Simulation summary

1. O1 Zn1, Ru_Zn, charge 0, spin 2, about Cs symmetry, nucleus: Zn with 4 O at 1.96 to 1.97 Å, 3.15 Å from the atom with the most spin, mean of 2 alike: DD-PBE0 on HSE06 geometries quadrupole coupling eQVzz/h of ⁶⁷Zn -4.37 MHz, net spin on the atom (in its Voronoi cell) 0.011 electrons